DFT results

With MACE-MPA-0 (machine-learned potential), we obtain for Ca4Cu2S3O3 [#5] (remark: doubtful: the cell and its end members may not have kept one structure) an energy of mixing from Ca2CuO3 and Ca2CuS3 in the Immm structure of 72.06 meV/atom.